DFT results

Cl1 P1 Ta1 (Cm), -2% (001) biaxial strain
functional: r2SCAN+D3(BJ)
a-axis length: 16.02 Å
unit-cell edge length b: 3.256 Å
c-axis length: 6.760 Å
crystal density: 7.358 g cm⁻³
average nearest-neighbor distance: 2.413 Å
distance from tantalum to the closest atom in its first coordination shell: 2.400 Å

Be12Ti (I4/mmm)
functional: DFT (r2SCAN)
a-axis length: 7.325 Å
c-axis length: 4.153 Å
crystal density: 2.325 g cm⁻³
average nearest-neighbor distance: 2.159 Å
experiment: a = 7.36, c = 4.195 Å (ThMn12 type), density = 2.29 g/cm³ (polycrystal, pressed sample, 100% dense)